Simulation summary

At the r2SCAN+U shifted to the HSE06 gap level, trigonal AlCrWO6 [P-31c] shows a direct absorption onset at α = 1 μm⁻¹ of 3.57 eV, a computed absorption onset energy minus bandgap of 0.12 eV, a direct absorption onset at α = 10 μm⁻¹ of 3.85 eV, an α_dir(589 nm) of 0.00 per μm and a theoretical maximum power conversion efficiency of a 0.5 μm thick solar cell from direct absorption of 1.0 %.
According to r2SCAN+U shifted to the HSE06 gap, orthorhombic Rb2UCl5 [Pnma] has a direct absorption onset at α = 1 μm⁻¹ of 3.29 eV, a computed absorption onset energy minus bandgap of 0.00 eV, a direct absorption onset at α = 10 μm⁻¹ of 3.87 eV, an α_dir(589 nm) of 0.00 per μm and a theoretical maximum power conversion efficiency of a 0.5 μm thick solar cell from direct absorption of 2.2 %.
According to r2SCAN+rVV10 shifted to the HSE06 gap, monoclinic Rb6AuBr2Cl3 [C2/m] has a direct absorption onset at α = 1 μm⁻¹ of 4.07 eV, a computed absorption onset energy minus bandgap of 0.04 eV, a direct absorption onset at α = 10 μm⁻¹ of 4.07 eV, an α_dir(589 nm) of 0.00 per μm and a theoretical maximum power conversion efficiency of a 0.5 μm thick solar cell from direct absorption of 0.0 %.
According to r2SCAN+U shifted to the HSE06 gap, triclinic K2FeMo2O8·2H2O [P-1] has a direct absorption onset at α = 1 μm⁻¹ of 3.06 eV, a computed absorption onset energy minus bandgap of 0.04 eV, a direct absorption onset at α = 10 μm⁻¹ of 4.54 eV, an α_dir(589 nm) of 0.00 per μm and a theoretical maximum power conversion efficiency of a 0.5 μm thick solar cell from direct absorption of 2.7 %.